DFT results

Task: estimate the HSE06 ΔSCF on r2SCAN+rVV10 geometries result for a surface O atom (bonded to H and Sn, and to In of the adsorbate; donating an H bond to O; 0.1 Å above the adsorbate-free surface's top heavy atom) beside the adsorbed product of the step O-H* + InMe3 → O-InMe2* + CH4 on hydroxylated rutile SnO2(110) with terminal OH groups at 4.7 per nm² and bridging OH groups at 4.7 per nm² (coverage 0.78 per nm²) (remark: its lab check passed, but had no case like this; the product may have lower forms).
Answer: O 1s core-level binding energy (CLBE, from the surface's pre-adsorption vacuum level, aligned to one measured peak) 537.12 eV and oxygen 1s core-electron binding energy shift (ΔCEBE) from the same level in the substrate 1.09 eV

Task: estimate the optB86b-vdW on r2SCAN geometries result for Hf diffusion via vacancies in cubic W (space group Im-3m) (on W's site, paired with a vacancy of W) (remark: not checked against measurements).
Answer: activation energy for migration in three dimensions 1.75 eV, E_saddle,max (solute hops) − E_min (solute–vacancy pair) 1.13 eV and vacancy–solute binding energy, positive for attraction 0.06 eV

Q: What does DFT-r2SCAN give for a Mg dopant on a Si site complexed with a P dopant on a Si site in α-quartz SiO2 (net spin 1 μB at charge +2 and 0 μB at charge +1) (remark: it has rearranged away from the named sites; the spin is unsure; one charge would lose its carrier to a band; from an extrapolated curve; such barriers missed their lab check, and real ones can be far lower)?
A: The classical barrier to hole trapping by the defect in charge state +1, from configuration-coordinate curves is 0.39 eV and the non-radiative hole-capture barrier by Marcus theory, starting from charge state +1 is 0.40 eV.

Task: estimate the TASK on r2SCAN geometries result for F-43m InP containing 6.1×10²⁰ cm⁻³ of Mn_In defects (3.12% of In sites) (periodic array of neutral dopants, at the undoped r2SCAN+rVV10 lattice, site symmetry -43m, no spin-orbit coupling) (remark: not checked against measurements).
Answer: spin magnetic moment per dopant atom 4.01 μB, on-site magnetic moment of manganese 4.24 μB and magnetic moment on the atoms neighboring Mn -0.28 μB

Task: estimate the RPBE//rev-vdW-DF2 result for the reaction Al(CH3)2Cl* → Al(CH3)Cl* + CH3* on Al-terminated γ-TiAl(110) precovered with 7.3 Br per nm² (1.37 nm² cell) (remark: the surface itself rearranges; the layer has a lower arrangement that the search missed; the barrier may be too high, as the path starts above the reactants' lowest state; may include a further rebuilding of the surface).
Answer: activation energy (Ea) relative to the adsorbed reactant state 1.37 eV

Task: estimate the PBE0-D3(BJ)/SMD//B3LYP-D4 result for the aqueous oxidation of the Ge-Ge bond of GeH(GeH3)2-GeH3 (a cluster model of germanium) by H2O2 with HF (3 further explicit waters, etchant at 1 mol/L, its parts already together, one-step oxidation) (remark: this method missed its lab check).
Answer: relative Gibbs energy of the pre-reactive complex (25 °C, separated reactants as zero) 19.5 kJ mol⁻¹, ΔGTS relative to separated reactants, 2 Ge-O bond formations, Ge-Ge scission, O-O scission and H transfer, 25 °C 137.0 kJ mol⁻¹ and Gibbs free energy change from the separated reactants to the product complex at 25 °C -315.5 kJ mol⁻¹

Task: estimate the ωB97M-V//ωB97X-D3(BJ) result for gaseous RhClI2 (remark: a ground state's spin is unsure).
Answer: 2S + 1 of the lowest-energy spin state 1

Task: estimate the PBEsol ΔSCF on r2SCAN+rVV10 geometries result for a C atom (in C2H6N; bonded to 3 H and N; one of 2 alike) of reacted SiMe2(NMe2)2 (split into C4H12NSi (on Ga and O) and C2H6N (on Ga)) on clean β-Ga2O3(010) surface (coverage 0.73 per nm²) (remark: its lab check passed, but had no case like this; the surface is metastable, as it has a lower form; other products may be lower).
Answer: C 1s core-level binding energy (CLBE, from the surface's pre-adsorption vacuum level, aligned to one measured peak) 291.22 eV